Calculated properties

With DFT-HSE06, we obtain for Sr2BiSbO6 (R-3) a mean electron effective mass of 0.44 electron masses.
Calculations on NbSeBr2 (C2) with rev-vdW-DF2 (remark: doubtful) yield a mean electron effective mass of 1.15 electron masses.
Calculations on AgGaS2 (R-3m) (+1.5% [11-20]/[1-100] shear strain) with HISS (remark: doubtful) yield a mean electron effective mass of 0.32 electron masses.
Calculations on C8H4N2S2 (P2_1/c) (P = 2 GPa) with DFT (LDA) (remark: doubtful) yield a mean electron effective mass of 4.43 electron masses.
Calculations on α-CF4 (C2/c) (at 2 GPa) with rVV10 yield a mean electron effective mass of 0.65 electron masses.
With rVV10, we obtain for GeH3F (P2_1/c) a mean electron effective mass of 0.57 electron masses.
Calculations on C6H8Te4 (P1) (at 4 GPa) with r2SCAN+rVV10 yield a mean electron effective mass of 0.73 electron masses.
With DFT-PBEsol, we obtain for Sn2TiO4 (P4_2/mbc) (ε_[110] = +1.5%, uniaxial) a mean electron effective mass of 1.18 electron masses.